Computed values

Ni3Pt3Fe2 (space group P4mm, No. 99)
functional: EAM (force field)
elastic constant C44: 97.02 GPa
Poisson's ratio (Hill average): 0.370
longitudinal speed of sound in a polycrystal: 4.169 km/s
transverse speed of sound in a polycrystal: 1.895 km/s
elastic Debye temperature: 276.3 K